Within r²SCAN+rVV10, a surface Ir atom (bonded to 9 Ir, and to C of the adsorbate; 1.0 Å below the adsorbate-free surface's top heavy atom) beside intact adsorbed Mo(CO)6 on Ir(111), with a quarter layer of O in fcc hollows (2×2) (coverage 0.98 per nm²) (remark: partly dissociated, with a bond stretched by over 18%; at best metastable, as a reacted form is lower; a bond of the surface opens) is found to have a shortest Ir–Ir bond length of 2.72 Å, an upper end of the Ir–Ir bond-length range of 2.89 Å and a length of the Ir-C bond to the adsorbed species of 1.80 Å.